{"compound": "ZrC (zirconium(IV) carbide)", "space_group": "#225", "system": "point defect Siᵢ", "method": "r2SCAN", "Bader charge of Si [e]": 2.38, "magnetic moment of Si [μB]": 0, "relaxation volume [Å³]": 16.7, "shortest Si-C distance [Å]": 1.91, "shortest Si-Zr distance [Å]": 2.40}
{"compound": "bare Si(100), with buckled dimers (p(2×2))", "system": "surface Si atom (bonded to 3 Si, and to Cl of the adsorbate; 0.3 Å below the adsorbate-free surface's top heavy atom; one of 3 alike) beside reacted MoCl5 (split into Cl3Mo (on Si) and 2 × Cl (on Si)), coverage 0.85 per nm²", "method": "r²SCAN on r²SCAN+rVV10 geometries", "remark": "other products may be lower", "Bader charge of Si (ground state) [e]": 0.70, "Bader charge of Si (with the core hole, counting its charge) [e]": -0.48, "range of the initial-state Si 2p3/2 shifts over the like atoms (highest less lowest) [eV]": 0.22}